| crystal | space group | system | method | remark | result |
|---|---|---|---|---|---|
| MgZn2Se3 | Cc, monoclinic | substitutional Tl on the Zn site (TlZn) | the study of a defect in HSE06 (with r²SCAN's lattice and size correction) | - | HSE06 donor charge transition level below the conduction band minimum 0.80 eV; acceptor transition level of the defect above the valence band maximum (HSE06) 2.32 eV; deepest defect level from the nearest band edge (HSE06) 0.80 eV |
| moganite (silica) | - | substitutional Sb on the Si site (SbSi) | the study of a defect in HSE06 (with r²SCAN's lattice and size correction) | - | HSE06 donor charge transition level below the conduction band minimum 4.22 eV; acceptor transition level of the defect above the valence band maximum (HSE06) 4.36 eV; deepest defect level from the nearest band edge (HSE06) 3.59 eV |
| ordered Na1.5Li0.5HfS3 | C2/m, monoclinic | substitutional vanadium on the Hf site | the study of a defect in HSE06 (with r²SCAN's lattice and size correction) | - | HSE06 donor charge transition level below the conduction band minimum 2.74 eV; acceptor transition level of the defect above the valence band maximum (HSE06) 0.93 eV; deepest defect level from the nearest band edge (HSE06) 1.05 eV |
| chalcopyrite magnesium silicon arsenide | I-42d, tetragonal | As-on-Si antisite defect (AsSi) | the study of a defect in HSE06 (with r²SCAN's lattice and size correction) | - | HSE06 donor charge transition level below the conduction band minimum 0.49 eV; acceptor transition level of the defect above the valence band maximum (HSE06) 1.74 eV; deepest defect level from the nearest band edge (HSE06) 0.49 eV |
| beta-indium sulfide | - | substitutional Ti on the In site (TiIn) | the study of a defect in HSE06 (with r²SCAN's lattice and size correction) | - | HSE06 donor charge transition level below the conduction band minimum 0.82 eV; deepest defect level from the nearest band edge (HSE06) 0.82 eV |
| Ga2SiTe | I-42d, tetragonal | substitutional As on the Si site (AsSi) | a hydrogen-like model (on r²SCAN's band mass) | a hydrogen-like estimate | HSE06 donor charge transition level below the conduction band minimum 0.01 eV; deepest defect level from the nearest band edge (HSE06) 0.01 eV |
| skippenite (Bi2TeSe2) | - | native Te interstitial (Te_i) | the study of a defect in HSE06 (with r²SCAN+rVV10's lattice and size correction) | - | HSE06 donor charge transition level below the conduction band minimum 0.53 eV; deepest defect level from the nearest band edge (HSE06) 0.53 eV |
| Cd2Ge2AsP3 | C2 | interstitial Al | the study of a defect in HSE06 (with r²SCAN's lattice and size correction) | - | HSE06 donor charge transition level below the conduction band minimum 0.25 eV; acceptor transition level of the defect above the valence band maximum (HSE06) 1.26 eV; deepest defect level from the nearest band edge (HSE06) 0.63 eV |
| YTa3N6 | P21/m, monoclinic | substitutional Ti on the Y site (TiY) | a hydrogen-like model (on r²SCAN's band mass) | a hydrogen-like estimate | HSE06 donor charge transition level below the conduction band minimum 0.00 eV; deepest defect level from the nearest band edge (HSE06) 0.00 eV |
| ordered Ga1.5Al0.5O3 | P-1, triclinic | substitutional Nb on the Ga site (NbGa) | the study of a defect in HSE06 (with r²SCAN's lattice and size correction) | - | HSE06 donor charge transition level below the conduction band minimum 0.47 eV; deepest defect level from the nearest band edge (HSE06) 1.99 eV |
| CdZn2S3 | Cc, monoclinic | substitutional Al on the Cd site (AlCd) | a hydrogen-like model (on r²SCAN's band mass) | a hydrogen-like estimate | HSE06 donor charge transition level below the conduction band minimum 0.03 eV; deepest defect level from the nearest band edge (HSE06) 0.03 eV |
| ordered GeSe0.25S0.75 | P-1, triclinic | substitutional Rh on the Ge site (RhGe) | the study of a defect in HSE06 (with r²SCAN+rVV10's lattice and size correction) | - | HSE06 donor charge transition level below the conduction band minimum 1.26 eV; acceptor transition level of the defect above the valence band maximum (HSE06) 0.87 eV; deepest defect level from the nearest band edge (HSE06) 0.77 eV |
| zinc silicate-III | Pnma, orthorhombic | substitutional Mn on the Zn site (MnZn) | the study of a defect in HSE06 (in r²SCAN's lattice) | - | HSE06 donor charge transition level below the conduction band minimum 3.45 eV; deepest defect level from the nearest band edge (HSE06) 1.25 eV |
| ordered Mg0.5Hg0.5O | R-3m, rhombohedral | substitutional Mn on the Mg site (MnMg) | the study of a defect in HSE06 (with r²SCAN's lattice and size correction) | - | HSE06 donor charge transition level below the conduction band minimum 1.03 eV; deepest defect level from the nearest band edge (HSE06) 1.04 eV |
| Mg2CdZnSe4 | I-42m | Sn on Mg's site | the study of a defect in HSE06 (with r²SCAN+rVV10's lattice and size correction) | - | HSE06 donor charge transition level below the conduction band minimum 1.05 eV; deepest defect level from the nearest band edge (HSE06) 1.32 eV |
| Na3ErV2O8 | P21/c, monoclinic | substitutional Ni on the Na site (Ni_Na) | the study of a defect in HSE06 (in r²SCAN's lattice) | 4f levels left out | HSE06 donor charge transition level below the conduction band minimum 1.51 eV; deepest defect level from the nearest band edge (HSE06) 1.51 eV |
| ZnMo2O7 | P21, monoclinic | substitutional Sb on the Zn site (SbZn) | the study of a defect in HSE06 (with r²SCAN's lattice and size correction) | - | HSE06 donor charge transition level below the conduction band minimum 1.33 eV; acceptor transition level of the defect above the valence band maximum (HSE06) 4.47 eV; deepest defect level from the nearest band edge (HSE06) 1.59 eV |
| polar orthorhombic hafnium oxide | Pca21, orthorhombic | substitutional H on the O site (HO) | the study of a defect in HSE06 (with r²SCAN's lattice and size correction) | - | HSE06 donor charge transition level below the conduction band minimum 1.14 eV; acceptor transition level of the defect above the valence band maximum (HSE06) 4.94 eV; deepest defect level from the nearest band edge (HSE06) 1.14 eV |
| BaTa2O6 (barium metatantalate) | P-31m, trigonal | substitutional Sc on the Ba site (ScBa) | the study of a defect in HSE06 (with r²SCAN's lattice and size correction) | - | HSE06 donor charge transition level below the conduction band minimum 1.26 eV; acceptor transition level of the defect above the valence band maximum (HSE06) 4.75 eV; deepest defect level from the nearest band edge (HSE06) 1.26 eV |
| ordered ZnSn0.5Si0.5As2 | I-4, tetragonal | substitutional In on the Zn site (InZn) | a hydrogen-like model (on r²SCAN's band mass) | a hydrogen-like estimate | HSE06 donor charge transition level below the conduction band minimum 0.01 eV; deepest defect level from the nearest band edge (HSE06) 0.01 eV |
| β-vanadium pentoxide | - | substitutional Zr on the vanadium site (Zr_V) | the study of a defect in HSE06 (on r²SCAN+rVV10's structures) | - | HSE06 donor charge transition level below the conduction band minimum 1.90 eV; acceptor transition level of the defect above the valence band maximum (HSE06) 0.99 eV; deepest defect level from the nearest band edge (HSE06) 0.99 eV |
| CaGa2O4 (calcium gallate) | Pna21, orthorhombic | substitutional Sb on the Ca site (SbCa) | a hydrogen-like model (on r²SCAN's band mass) | a hydrogen-like estimate | HSE06 donor charge transition level below the conduction band minimum 0.04 eV |
| γ-yttrium disilicate | - | Ni interstitial (Ni_i) | the study of a defect in HSE06 (with r²SCAN's lattice and size correction) | - | HSE06 donor charge transition level below the conduction band minimum 2.24 eV; acceptor transition level of the defect above the valence band maximum (HSE06) 5.91 eV; deepest defect level from the nearest band edge (HSE06) 2.89 eV |
| ordered CdTe0.875Se0.125 | F-43m, cubic | substitutional As on the Cd site (AsCd) | the study of a defect in HSE06 (with r²SCAN+rVV10's lattice and size correction) | - | HSE06 donor charge transition level below the conduction band minimum 0.03 eV; deepest defect level from the nearest band edge (HSE06) 0.03 eV |
| InTa3O9 | P21/m, monoclinic | substitutional Mo on the Ta site (MoTa) | the study of a defect in HSE06 (in r²SCAN's lattice) | - | HSE06 donor charge transition level below the conduction band minimum 1.54 eV; acceptor transition level of the defect above the valence band maximum (HSE06) 3.56 eV; deepest defect level from the nearest band edge (HSE06) 1.54 eV |
| B1 calcium oxide | - | substitutional Mo on the Ca site (MoCa) | the study of a defect in HSE06 (with r²SCAN's lattice and size correction) | - | HSE06 donor charge transition level below the conduction band minimum 0.78 eV; acceptor transition level of the defect above the valence band maximum (HSE06) 4.84 eV; deepest defect level from the nearest band edge (HSE06) 2.52 eV |
| ZnAlSbTe | R3m, rhombohedral | substitutional Br on the Te site (BrTe) | the study of a defect in HSE06 (with r²SCAN+rVV10's lattice and size correction) | - | HSE06 donor charge transition level below the conduction band minimum 0.32 eV; acceptor transition level of the defect above the valence band maximum (HSE06) 1.73 eV; deepest defect level from the nearest band edge (HSE06) 0.32 eV |
| BaSrTi2O6 | I4mm | Ba vacancy | the study of a defect in HSE06 (with r²SCAN's lattice and size correction) | - | HSE06 donor charge transition level below the conduction band minimum 2.73 eV; acceptor transition level of the defect above the valence band maximum (HSE06) 0.65 eV; deepest defect level from the nearest band edge (HSE06) 0.65 eV |
| beta-strontium aluminate | P63, hexagonal | substitutional Sn on the Al site (SnAl) | the study of a defect in HSE06 (with r²SCAN's lattice and size correction) | - | HSE06 donor charge transition level below the conduction band minimum 1.93 eV; acceptor transition level of the defect above the valence band maximum (HSE06) 3.91 eV; deepest defect level from the nearest band edge (HSE06) 1.93 eV |
| Er4Zr3O12 | P-1 | interstitial Er | the study of a defect in HSE06 (with r²SCAN's lattice and size correction) | 4f levels left out | HSE06 donor charge transition level below the conduction band minimum 0.70 eV; acceptor transition level of the defect above the valence band maximum (HSE06) 5.18 eV; deepest defect level from the nearest band edge (HSE06) 1.34 eV |
| Lu3TaO7 | C2221, orthorhombic | substitutional vanadium on the Lu site | the study of a defect in HSE06 (with r²SCAN's lattice and size correction) | - | HSE06 donor charge transition level below the conduction band minimum 2.69 eV; acceptor transition level of the defect above the valence band maximum (HSE06) 3.75 eV; deepest defect level from the nearest band edge (HSE06) 2.44 eV |
| ordered CdTe0.2Se0.8 | P3m1, trigonal | substitutional Lu on the Cd site (LuCd) | a hydrogen-like model (on r²SCAN+rVV10's band mass) | a hydrogen-like estimate | HSE06 donor charge transition level below the conduction band minimum 0.02 eV; deepest defect level from the nearest band edge (HSE06) 0.02 eV |